Computed values

DFT-r2SCAN run on LaRhSb (space group Pnma) finished: number of 5d electrons per lanthanum atom in filled states = 2.2, centre of gravity of the occupied La 5d states with respect to the Fermi energy = -2.37 eV, number of 4f electrons per lanthanum atom in filled states = 0.2, centre of gravity of the occupied La 4f states with respect to the Fermi energy = -1.66 eV, number of 4d electrons per rhodium atom in filled states = 8.4, centre of gravity of the occupied Rh 4d states with respect to the Fermi energy = -2.11 eV
DFT-r2SCAN run on MgZrCu (space group P-62m) finished: V_zz at the Mg nucleus = 0.39 ×10²¹ V/m², Mg quadrupolar asymmetry parameter η_Q = 0.37, Mg quadrupolar coupling magnitude = 1.86 MHz, Mg NQR frequency ν_NQR (highest line) = 0.543 MHz, V_zz at the Zr nucleus = 5.07 ×10²¹ V/m², Zr quadrupolar asymmetry parameter η_Q = 0.08
r2SCAN+U+rVV10 run on monoclinic Rb2WBr4Cl2 (space group C2/m, monoclinic) finished: VB1–VB2 splitting in the spin channel of the VBM = 0.14 eV
r2SCAN+rVV10 run on monoclinic PrBr2Cl (space group P21/m, monoclinic) finished: b-axis hole effective mass = 1.7 m_e, hole eff. mass (7° from [101]) = 1.9 m_e, hole eff. mass (9° from [10−1]) = 5.2 m_e
DFT-r2SCAN run on Pu2Cl3F2 (space group C2/m) finished: distance to the convex hull = 40 meV atom⁻¹, cohesive energy = 4.78 eV atom⁻¹, density = 6.41 g cm⁻³, energy of formation including the spin-orbit interaction = -2.981 eV atom⁻¹
DFT-HSE06 run on C14H14CoO7 (space group C2/c) finished: theoretical band gap = 3.64 eV
DFT-r2SCAN run on tetragonal MoPd9Cu2 (space group P4/mmm, tetragonal) finished: real part of the dielectric function at 633 nm = -12, imaginary part of the dielectric function at 633 nm = 27
DFT-HSE06 run on ZrV(PO4)2 (space group C2/m) finished: theoretical lowest direct bandgap = 2.46 eV
DFT-r2SCAN run on tetragonal ordered Hf0.5Zr1.5Zn (space group P4/mmm, tetragonal) finished: energy width ΔE of the hyperbolic window = 0.00 eV, mean interband ε″ (800–2500 nm) = 39
DFT-r2SCAN run on monoclinic Sc4Mg5Ni2 (space group P2/m, monoclinic) finished: average QTAIM charge of Sc = 1.26 e, average QTAIM charge of Mg = 0.11 e, average QTAIM charge of Ni = -2.79 e
DFT-r2SCAN run on tetragonal CaAgSF (space group P4/nmm, tetragonal) finished: number of 4d electrons per silver atom in filled states = 9.8, DOS-weighted average of E − E_VBM over occupied Ag 4d states = -3.53 eV, number of 3p electrons per sulfur atom in filled states = 5.2, DOS-weighted average of E − E_VBM over occupied S 3p states = -2.16 eV, number of 2p electrons per fluorine atom in filled states = 5.8, DOS-weighted average of E − E_VBM over occupied F 2p states = -5.28 eV
r2SCAN+U run on cubic double perovskite Sr2CrSbO6 finished: number of 2p electrons per oxygen atom in filled states = 5.2, DOS-weighted average of E − E_VBM over occupied O 2p states = -3.05 eV
DFT-r2SCAN run on hexagonal Ti3Co2In3 (space group P-62m, hexagonal) finished: free-carrier plasma frequency = 2.69 eV, Fermi velocity v_F (rms) = 2.92 ×10⁵ m/s, electrical resistivity times electron MFP = 21.9 ×10⁻¹⁶ Ω m², minimum plasma frequency = 1.97 eV, maximum plasma frequency = 3.73 eV, product of resistivity and electron mean free path along the most favourable axis = 12.2 ×10⁻¹⁶ Ω m²
DFT-r2SCAN run on monoclinic Ag3Au2Zn4 (space group C2/m, monoclinic) finished: interband imaginary permittivity ε″ at 3 eV = 9.4, interband imaginary permittivity ε″ at 5 eV = 3.6
DFT-HSE06 run on cubic NbFeRuAl (space group F-43m, cubic) finished: theoretical lowest direct bandgap = 0.77 eV, theoretical fundamental gap including spin–orbit effects = 0.76 eV, theoretical lowest direct energy gap with spin–orbit effects = 0.76 eV
r2SCAN+SOC run on BaSi4O9 (space group P321) finished: valence-band spin-splitting energy = 0.00 meV, spin-orbit-induced spin splitting in the conduction band = 0.00 meV
r2SCAN+U run on rhombohedral Ni2MnTi3(PO4)6 (space group R3, rhombohedral) finished: volume = 12.1 Å^3/atom
DFT-r2SCAN run on tetragonal LaAg5Cl8 (space group I-4, tetragonal) finished: volume = 22.8 Å^3/atom
r2SCAN shifted to the HSE06 gap run on Sr3NpO6 (space group R-3) finished: n_⊥c (λ = 589 nm) = 1.88, RI at 589 nm (along c) = 1.86
DFT-r2SCAN run on Pd4AgSn (space group C2/m) finished: interband imaginary permittivity ε″ at 0.5 eV = 65, interband imaginary permittivity ε″ at 0.75 eV = 34, interband imaginary permittivity ε″ at 1 eV = 26, interband imaginary permittivity ε″ at 1.25 eV = 20, interband imaginary permittivity ε″ at 1.5 eV = 18, interband imaginary permittivity ε″ at 2 eV = 13
DFT-r2SCAN run on YZn4 (space group I4/mmm) finished: interband imaginary permittivity ε″ at 3 eV = 11, interband imaginary permittivity ε″ at 5 eV = 7.8
r2SCAN+U+rVV10 run on orthorhombic RbVBr5 (space group Imm2, orthorhombic) finished: distance to the convex hull = 156 meV atom⁻¹, density = 3.20 g cm⁻³
DFT-r2SCAN run on orthorhombic Y3Zn3Si (space group Imm2, orthorhombic) finished: bulk modulus B = 72 GPa
DFT-r2SCAN run on monoclinic CsGa(SeO4)2 (space group C2/m, monoclinic) finished: volume = 16.3 Å^3/atom